First-principles data

formula & space group & experiment & theory & formation energy per atom [eV atom⁻¹] \\
\hline
orthorhombic Zn₂Hf₂GeSi & Pmn2₁, orthorhombic & - & r2SCAN meta-GGA & -0.47 \\
LiAl7Ta16O48 & Fmmm & - & r2SCAN meta-GGA & -3.06 \\
trigonal Hf₂CuCS₂ & P3m1, trigonal & - & r2SCAN meta-GGA & -1.22 \\
LiPdIn2 & Fm-3m & - & r²SCAN+rVV10 & -0.52 \\
CsNbO3 & Fd-3m & - & r²SCAN+rVV10 & -2.70 \\
rhombohedral Hg₂Ta₃C₂ & R3̄m, rhombohedral & - & r2SCAN meta-GGA & -0.38 \\
hexagonal ReHfSi & P6̄2m, hexagonal & - & r2SCAN meta-GGA & -0.84 \\
tetragonal Ta₈SbSe & P4₂/mmc, tetragonal & - & r2SCAN meta-GGA & -0.07 \\
Zr3Ti2Ge3 & P63/mcm & - & r2SCAN meta-GGA & -0.87 \\
hexagonal Pt₃Ba₂Ge₃ & P6₃/mcm, hexagonal & - & r²SCAN+rVV10 & -0.57 \\
Be26GeS27 & F-43m & - & r2SCAN meta-GGA & -1.14 \\
Bi3SnTa3WO16 & P-1 & - & r2SCAN meta-GGA & -2.32 \\
tetragonal SnIn₂Rh₂ & P4̄c2, tetragonal & - & r2SCAN meta-GGA & -0.40 \\
tetragonal Cs₃B₁₁CH₂ & I4mm, tetragonal & - & r²SCAN+rVV10 & -0.15 \\
triclinic MnMgO₄ & P1̄, triclinic & - & r2SCAN meta-GGA & -1.89 \\
SiP & Cmc21 & formation enthalpy = -15 kcal/mol & HSE06 hybrid DFT & -0.19 \\
monoclinic V₂MgSi₂₁O₄₈ & C2, monoclinic & - & r²SCAN+rVV10 & -2.98 \\
Zr2N2Po & Pnma & - & r²SCAN+rVV10 & -1.58 \\
MgAl2SnAs4 & I-4 & - & r2SCAN meta-GGA & -0.51 \\
orthorhombic ZnMg₃S₄ & Pmn2₁, orthorhombic & - & r2SCAN meta-GGA & -1.48 \\
Rb2BaO2 & P-3m1 & - & r²SCAN+rVV10 & -1.76 \\
trigonal Ti₆N & P3̄1m, trigonal & - & r2SCAN meta-GGA & -0.60 \\
monoclinic Ir₃Rb₂O₈ & C2/m, monoclinic & - & r2SCAN meta-GGA & -1.11 \\
Ca2Sc2O5 & P-3m1 & - & r²SCAN+rVV10 & -3.51 \\